First-principles data

the reaction Ru(PhEt)(chd)(g) + 5 CH3CH2OH(g) → Ru(s) + 5 CH3CHO(g) + 7 C2H4(g) (PhEt: ethylbenzene, chd: 1,3-cyclohexadiene) was studied in optB88-vdW//rev-vdW-DF2 (remark: this method missed its lab check, putting depositions too far uphill), where its electronic reaction energy equals 5.60 eV, its reaction free energy with each gas at 1 bar (200 °C) equals -0.32 eV, its reaction free energy with each gas at 1 bar (300 °C) equals -1.38 eV and its reaction free energy with each gas at 1 bar (400 °C) equals -2.43 eV.